DFT results

## TaNbC2 in I41/amd
r²SCAN results
density: 11.06 g/cm³
energy above competing phases: 0 meV/atom
cohesive energy: 8.07 eV/atom
states at Fermi level: 0.32 per eV per atom

## ThNiSn in F-43m
GGA-PBE results
density: 9.52 g/cm³
cohesive energy: 5.43 eV/atom

## CeNiBN in No. 129
GGA-PBE results
density: 7.64 g/cm³
energy above competing phases: -22 meV/atom
cohesive energy: 6.17 eV/atom
states at Fermi level: 1.14 per eV per atom

## U2PtC2 in No. 139
r²SCAN+rVV10 results
density: 14.74 g/cm³
energy above competing phases: -15 meV/atom
cohesive energy: 7.18 eV/atom
states at Fermi level: 0.63 per eV per atom

## MnFeCrTcO6 in No. 146
r²SCAN+U results
density: 5.65 g/cm³
energy above competing phases: 51 meV/atom

## AgFeCrS3 in Cm
r²SCAN+rVV10 results
density: 4.74 g/cm³
energy above competing phases: 63 meV/atom
cohesive energy: 4.14 eV/atom

## CdZn2SnTe4 in R3m
r²SCAN+rVV10 results
density: 5.87 g/cm³
energy above competing phases: 25 meV/atom
cohesive energy: 2.71 eV/atom

## RbInSn2Te6 in No. 162
r²SCAN+rVV10 results
density: 5.01 g/cm³
energy above competing phases: 96 meV/atom
cohesive energy: 2.92 eV/atom

## CuMnVO4 in Imma
r²SCAN+U results
density: 5.23 g/cm³
states at Fermi level: 0.148 per eV per atom

## Li2BeSiS4 in No. 82
r²SCAN results
density: 2.09 g/cm³
energy above competing phases: -12 meV/atom

## La2Hf2N7 in No. 12
r²SCAN results
density: 7.57 g/cm³
energy above competing phases: 312 meV/atom
cohesive energy: 6.02 eV/atom
states at Fermi level: 0.27 per eV per atom

## GdCrO4 zircon
r²SCAN+U results
density: 5.56 g/cm³
energy above competing phases: -16 meV/atom

## Pb2InNbO6 in No. 146
r²SCAN results
density: 8.57 g/cm³
energy above competing phases: 28 meV/atom
cohesive energy: 5.15 eV/atom

## MoFeSi in No. 62
r²SCAN results
density: 7.63 g/cm³
cohesive energy: 5.29 eV/atom
states at Fermi level: 0.516 per eV per atom

## MnCr2TcO6 in No. 146
r²SCAN+U results
density: 5.61 g/cm³

## Ba2LuWO6 in No. 166
r²SCAN+U results
density: 8.33 g/cm³

## Te2Br in Cm
r²SCAN+rVV10 results
density: 5.39 g/cm³
cohesive energy: 2.32 eV/atom
observed: Te2Br (orthorhombic, Pnma): density = 5.8 g/cm³

## ScRhGe2 in No. 62
r²SCAN results
density: 7.34 g/cm³
energy above competing phases: 12 meV/atom
cohesive energy: 5.09 eV/atom
states at Fermi level: 0.20 per eV per atom

## Tl2CO3 in No. 12
r²SCAN results
density: 7.15 g/cm³
energy above competing phases: -212 meV/atom
cohesive energy: 4.61 eV/atom
observed: density = 7.11 g/cm³ (monoclinic, 298 K)

## GdOs2B2 in No. 70
GGA-PBE results
density: 12.50 g/cm³
energy above competing phases: -36 meV/atom
cohesive energy: 7.05 eV/atom
states at Fermi level: 0.31 per eV per atom

## MnSiN2 in No. 33
r²SCAN results
density: 4.31 g/cm³
cohesive energy: 5.41 eV/atom
observed: density = 4.22 g/cm³ (β-NaFeO2 type, directly measured, not X-ray)

## Cu2PO4 in No. 15
r²SCAN results
density: 4.50 g/cm³
energy above competing phases: 56 meV/atom
cohesive energy: 4.71 eV/atom

## Li5Ta3S10 in Cm, no spin
r²SCAN results
density: 4.44 g/cm³
cohesive energy: 4.65 eV/atom
states at Fermi level: 0.04 per eV per atom

## RbVO3 in Pbcm
r²SCAN results
density: 3.56 g/cm³
energy above competing phases: -20 meV/atom
cohesive energy: 5.33 eV/atom